DFT results

compound, space group, case, method, remark, result
La3Ir3Ga2, P21/m, -, SOGGA, -, density of states within about 0.4 eV of the Fermi level 0.652 states/eV per atom
A15 Nb3Al, Pm-3n, "Zn substituting for Nb, 1 in 24", HISS, -, density of states within about 0.4 eV of the Fermi level 0.691 states/eV per atom
PbPdO2, Imma, -, r²SCAN+rVV10, -, density of states within about 0.4 eV of the Fermi level 0.070 states/eV per atom
ZrSn2Te2Se4, Cm, -, r²SCAN+D3(BJ), -, density of states within about 0.4 eV of the Fermi level 0.233 states/eV per atom
V4ZnC2S, P-6m2, "neutral antisite C on the S sublattice, supercell of 32 atoms", BEEF-vdW, -, density of states within about 0.4 eV of the Fermi level 0.578 states/eV per atom
Ru6NiAl7, R-3, "Hg replacing Al (next to 2 Ni and 6 Ru), 1 out of 14", hybrid DFT (HSE06), -, density of states within about 0.4 eV of the Fermi level 0.378 states/eV per atom
TaMo4S6Se4, Cm, "Bi replacing Se (site 2 of 4), 1 out of 8", r²SCAN+D3(BJ), -, density of states within about 0.4 eV of the Fermi level 0.310 states/eV per atom
La5YSb6, C2/m, "neutral interstitial Cu, supercell of 36 atoms", hybrid DFT (HSE06), -, density of states within about 0.4 eV of the Fermi level 0.116 states/eV per atom
FeSi-type PtAl, -, "Fe replacing Pt, 1 out of 16", DFT (r2SCAN), -, density of states within about 0.4 eV of the Fermi level 0.260 states/eV per atom; spin polarisation near the Fermi level -28.56 %; net spin moment of the cell 2.168 μB; largest spin moment on one atom 2.169 μB
Sc2ZnAl, P4/mmm, "Y replacing Sc, with 25% yttrium", OFR2, -, density of states within about 0.4 eV of the Fermi level 0.600 states/eV per atom
D024 TiPt3, P63/mmc, "La replacing Ti (site 2 of 2), 1 out of 8", MS-B86bl, -, density of states within about 0.4 eV of the Fermi level 0.458 states/eV per atom
Y8GaSe4S3, R-3m, -, hybrid DFT (HSE06), -, density of states within about 0.4 eV of the Fermi level 0.293 states/eV per atom
Cr4CP3, C2, -, DFT (r2SCAN), -, density of states within about 0.4 eV of the Fermi level 0.644 states/eV per atom; energy of mixing from CrP and CrC in the Cmcm structure 104.4 meV/atom
alpha-Ti, P63/mmc, "Sr substituting for Ti, 5.56% Sr", DFT (LDA), -, density of states within about 0.4 eV of the Fermi level 1.377 states/eV per atom
Ti2V3C4, C2/m, "Ta replacing vanadium (6-fold site), 1 out of 9", DFT (r2SCAN), -, density of states within about 0.4 eV of the Fermi level 0.420 states/eV per atom
FeCo6P4, P-6m2, "neutral P vacancy (9-fold site), 33-atom cell", DFT (PBEsol), not the ground state, density of states within about 0.4 eV of the Fermi level 0.949 states/eV per atom; spin polarisation near the Fermi level -44.14 %; net spin moment of the cell 12.21 μB; largest spin moment on one atom 2.797 μB
Au4Ag3Bi, Pmma, "neutral antisite Au on the Ag sublattice (site 3 of 3), supercell of 32 atoms", AM05, doubtful, density of states within about 0.4 eV of the Fermi level 0.269 states/eV per atom
ZrSn3S5Te3, P3m1, "I replacing S (site 1 of 5), 1 out of 15", r²SCAN+SOC, -, density of states within about 0.4 eV of the Fermi level 0.237 states/eV per atom
LaNi3Zn2, P6/mmm, "neutral La vacancy, supercell of 36 atoms", DFT (r2SCAN), -, density of states within about 0.4 eV of the Fermi level 0.496 states/eV per atom
In3GaPSb3, R3m, -, optB86b-vdW, -, density of states within about 0.4 eV of the Fermi level 0.070 states/eV per atom
PbSnS2, P3m1, "neutral Pb vacancy, supercell of 36 atoms", r²SCAN+rVV10, -, density of states within about 0.4 eV of the Fermi level 0.246 states/eV per atom
YB6, Pm-3m, -, r²SCAN-L, -, density of states within about 0.4 eV of the Fermi level 0.124 states/eV per atom
LaRhSi2, P21/m, "neutral antisite Rh on the Si sublattice (3-fold site), supercell of 32 atoms", DFT (PBEsol), -, density of states within about 0.4 eV of the Fermi level 0.525 states/eV per atom
Ti3TaC, C2/m, "N replacing C, 1 out of 6", vdW-DF2, -, density of states within about 0.4 eV of the Fermi level 1.009 states/eV per atom